Computed values

[TASK] an O vacancy near the interface of amorphous Al2O3 on amorphous InGaZn4O7, 3.7 Å into the amorphous InGaZn4O7 from interface 1, at a site bonded to 1 In + 3 Zn (remark: one site in one model; a metastable level in HSE06; the glass itself may hold the carrier; the same calculation in HSE06 missed its lab check): (+1/0) charge transition level above the VBM of amorphous InGaZn4O7 = 0.91 eV